Computed values

wurtzite AsIn [No. 186] by r2SCAN+rVV10 -> compression modulus 60 GPa [experiment: AsIn (cubic, F-43m): bulk modulus = 58 GPa]
AgNiO$_{6}$Pd$_{2}$ [No. 65] by r2SCAN meta-GGA -> maximum magnetic moment on an individual atom 0.34 μ_B, magnetization 0.00 T, absolute DOS spin polarization at E$_{F}$ 0.00 %, energetic preference for ferromagnetism over the lowest-lying alternative ordering -14 meV per magnetic atom
(011) Ni$_{11}$O$_{13}$Zn$_{2}$ surface [No. 71] by r2SCAN+U -> E$_{surf}$ 1.31 J/m^2
C$_{7}$S$_{8}$SnY$_{16}$ [No. 2] by HSE06 hybrid DFT -> magnetic moment 0.00 μB per atom